Computed values

Formula	Space group	System	Theory	Remark	Result
FrSnBr3	Pm-3m	substitutional Al impurity at the Sn site, 25% Al	DD-r²SCANH	doubtful	calculated largest eigenvalue gap in the neighborhood of the Fermi level 0.684 eV; total spin magnetic moment of the cell 0.500 Bohr magnetons; highest spin moment of any atom 0.127 Bohr magnetons
IrRu8	I4/mmm	-	HSE06 hybrid DFT	-	calculated electronic band gap 0.00 eV
Nb5Al	Cmmm	(010) surface, 13.6 Å film	r2SCAN meta-GGA	-	surface formation energy 2.54 J/m^2
Pd5Si	Cmcm	substitutional Pb impurity at the Si site, 1 in 6	r²SCAN+rVV10	-	ΔE_sub 2.18 eV
YPtSn	P-62m	(10-10) surface plane, 6.4 Å film	DFT-LDA	doubtful: it includes the strain energy of another functional's geometry	surface formation energy 1.54 J/m^2
ordered Ag2Te0.5Se2.5	I4/m	(110) surface plane, 18.5 Å film	optB88-vdW	doubtful: it includes the strain energy of another functional's geometry	surface formation energy 0.57 J/m^2
ordered InP0.5Sb0.5	Amm2	(110) surface plane, 6.4 Å film	r2SCAN meta-GGA	-	surface formation energy 0.35 J/m^2
AuGa5Te8	P-42m	neutral Te vacancy defect (next to 3 Ga), 28-atom cell	DFT (PBEsol)	-	average outward breathing displacement of the defect's nearest neighbours -0.685 Å; largest host-atom relaxation distance 1.206 Å
CaRuCoAs2	I-4m2	-	DFT-LDA	-	electronic DOS in a window of about ±0.2 eV centered on the Fermi energy 0.453 states/eV per atom
ε-titanium monoxide	-	-	r2SCAN meta-GGA	doubtful: the average over energy may be far from the value at the Fermi level itself, and can even change the other way	electronic DOS in a window of about ±0.4 eV centered on the Fermi energy 0.178 states/eV per atom
RbKHgTe	F-43m	Li substituting for K, 1 in 8	r2SCAN meta-GGA	-	a-axis lattice constant 8.436 Å; average distance from the dopant site to its 8 nearest neighbors 3.409 Å; ΔV/V (per-atom volumes) -1.248 %
V7Ge	I4/mmm	neutral Ge vacancy defect, 32-atom cell	OFR2	-	electronic DOS in a window of about ±0.4 eV centered on the Fermi energy 1.293 states/eV per atom